Simulation summary

Sn2SiGeS4Se4 (P1) was studied in SCAN (remark: doubtful: it includes the strain energy of another functional's geometry), where its excess enthalpy over a mechanical mixture of Cm SnGeS$_{2}$Se$_{2}$ and Cm SnSiS$_{2}$Se$_{2}$ equals -0.274 meV/atom.